{"compound": "Cl-loss channel forming SnCl2(NiPr2)⁻ in DEA to gaseous SnCl3(NiPr2)", "method": "PBE0-D3(BJ)//ωB97X-D3(BJ)", "remark": "not checked against measurements", "thermochemical threshold energy at 0 K [eV]": 0.29}